Q: What does r²SCAN give for the LaRu₂GeN(100) surface [Cmcm] (3.9 Å film)?
A: The computed band gap is 0.00 eV.

Q: What does M05 give for Ba4Cu8Te3Se5 [Pm]?
A: The computed band gap is 2.30 eV.